DFT results

When tetragonal NiMnSrAs$_{2}$ (I$\bar{4}$m2, no. 119) is calculated with vdW-DF-C09, the mean density of states in a window of roughly ±0.4 eV centred on E$_{F}$ is 0.670 states/eV per atom, the spin polarization near E$_{F}$ is 30.98 % and the largest on-site spin moment is 3.076 Bohr magnetons.